Computed values

Crystal  Space group  Theory  Optical dielectric constant (real part, 633 nm)  Imaginary part of the relative permittivity at 633 nm
Ca4Pt3Ag  R-3m  DFT-r2SCAN  -9.8  17
La₂Cu₅Zn  Cmcm  DFT-r2SCAN  -9.8  13
Y₅Cu₄Al  P4/mmm  DFT-r2SCAN  -0.87  13
ScRhPtAl  F-43m  DFT-r2SCAN  -3.6  9.8
Ca₂TaIr₄Ge₃  P4̄m2  DFT-r2SCAN  -1.2  19
Pt₆AgAuB₂  P6/mmm  DFT-r2SCAN  -10  15
La₂Ir₂Al  Cmce  DFT-r2SCAN  3.5  18
MnFe₂Co₃  P4/mmm  DFT-r2SCAN  2.1  23
Tb₅Si₃C  P6₃/mcm  DFT-r2SCAN  7.2  14
BaAgZn  P-6m2  DFT-r2SCAN  -12  10
BaIr₂Cu  R3m  DFT-r2SCAN  4.5  13
ErAuIn  P6̄2m  DFT-r2SCAN  -0.44  20
SrPd₅  P6/mmm  DFT-r2SCAN  -8.5  17
FeIr₃Al₄  P4/mmm  DFT-r2SCAN  3.5  16
Y₂Cu₆Zn  P3̄m1  DFT-r2SCAN  -12  13
UNiRuPt  Pmmm  DFT-r2SCAN  17  29